At the r2SCAN level, CdZn5SSe5 (space group P3m1) (-0.8% uniaxial strain along [11-20]) shows a hole mass (harmonic mean over directions) of 0.376 m_e, an energy relative to the unstrained cell of 0.381 meV/atom and a uniaxial stress, positive in tension of -0.584 GPa.